First-principles data

Hf2TiGeO8 (space group P2/m), neutral oxygen vacancy (VO) (next to 2 Hf and 1 Ti), 24-atom supercell by DD-RSH-CAM → theoretical widest gap near the Fermi level 2.939 eV, theoretical gap between filled and empty levels 1.849 eV
3C-SiC (space group F-43m), Mg substituting for Si, 1 in 27 by HSE06 → theoretical widest gap near the Fermi level 0.982 eV, theoretical gap between filled and empty levels 0.000 eV, net spin moment of the cell 2 μB, largest spin moment on one atom 0.219 μB [observed: undoped SiC (β (cubic, 3C), F-43m): band gap = 2.3 eV]
In5AlP4Sb2 (space group P1), phosphorus-site germanium (GeP) (site 2 of 4), 1 out of 8 by HSE06 → theoretical widest gap near the Fermi level 0.435 eV, theoretical gap between filled and empty levels 0.000 eV
Ba5Bi3O (space group Fmmm), neutral bismuth vacancy (VBi) (site 3 of 3), 36-atom supercell by r2SCAN → theoretical widest gap near the Fermi level 0.470 eV